An atomically thin sheet of orthorhombic GeO (Imm2) (1-layer slab) was studied in rVV10, where its enthalpy of formation equals -1.21 eV/atom. Within DFT-HSE06, an atomically thin sheet of PtSSe is found to have a theoretical largest energy gap near the Fermi level of 2.135 eV and a theoretical energy gap between occupied and unoccupied states of 2.135 eV. Within DFT-r2SCAN, a neutral zinc-site vacancy (V_Zn) (site 4 of 4) in orthorhombic ordered ZnS0.5Se0.5 (Pmc21) (32-atom supercell) is found to have an average outward breathing displacement of the defect's nearest neighbours of -0.024 Å and a maximum displacement of a host atom from its unrelaxed position of 0.132 Å. Within DFT (LDA), gold incorporated on the silicon sublattice (Au_Si) in 2H-SiC (P63mc) (1/36 substitution) (remark: doubtful: the moment doesn't fit the electron count, so bands are partly filled on this k-mesh) is found to have a total magnetic moment per cell of 1.193 μB and a maximum site-projected spin moment of 0.246 μB. Iridium incorporated on the rhodium sublattice (Ir_Rh) in orthorhombic CuRhSiS4 (Imma) (1/4 substitution) was studied in DFT-r2SCAN, where its theoretical largest energy gap near the Fermi level equals 1.095 eV and its theoretical energy gap between occupied and unoccupied states equals 1.095 eV. Within r2SCAN+D4, the (11-20) surface plane of trigonal BaBi2O6 (P-31m) (thickness t = 11.2 Å) is found to have a conduction band minimum below the vacuum level of 5.70 eV. Within DFT-HSE06, cubic Ba2TaNbO6 (Fm-3m) is found to have a theoretical band gap of 0.00 eV. A neutral Yb vacancy in Yb2Pd2In (P4/mbm) (40-atom cell, from the pure elements) was studied in PET-OMat-S (machine-learned potential) (remark: doubtful: it relaxed to a cell whose proportions differ from the given one's by over 8%), where its defect formation enthalpy ΔHf equals 3.16 eV. A neutral Y vacancy in YAuSi (P63mc) (24-atom cell) was studied in MS0, where its average DOS within approximately ±0.4 eV of the Fermi level equals 0.386 states/eV per atom. Within DFT-HSE06, the (010) surface plane of monoclinic Cu2CdSiS3Se (Cm) (thickness t = 11.6 Å) is found to have an average nearest-neighbor distance ⟨dNN⟩ of 2.231 Å, a film thickness measured between the outermost atomic centers of 11.62 Å and a smallest interatomic separation of 2.063 Å. Within DFT-PBEsol, tetragonal MnFe3 (I4/mmm) (remark: doubtful) is found to have a bulk elastic modulus of 231 GPa. Within PET-OMat-S (machine-learned potential), the (100) surface plane of tetragonal BaAl2Te4 (P4/nbm) (thickness t = 12.7 Å) is found to have a surface energy σ of 0.14 J/m². A neutral selenium-site vacancy (V_Se) (site 3 of 4) in trigonal W2CrSe4Te2 (P3m1) (36-atom supercell) was studied in mBEEF (remark: doubtful: the moment doesn't fit the electron count, so bands are partly filled on this k-mesh), where its total magnetic moment per cell equals 10.74 μB and its maximum site-projected spin moment equals 3.112 μB. A neutral gold-site vacancy (V_Au) (site 1 of 4) in triclinic Au7Sb3 (P-1) (Au-rich limit, 30-atom supercell) was studied in SevenNet-l3i5 (machine-learned potential), where its defect formation enthalpy ΔHf equals -0.16 eV. orthorhombic Sc2In3AlN6 (Pmm2) was studied in DD-r2SCANH, where its theoretical largest energy gap near the Fermi level equals 2.197 eV and its theoretical energy gap between occupied and unoccupied states equals 2.197 eV. The (111) surface plane of cubic Sc6Sn2N (Fm-3m) (thickness t = 5.1 Å) was studied in DFT-HSE06 (remark: doubtful: it includes the strain energy of another functional's geometry), where its surface energy σ equals 1.12 J/m².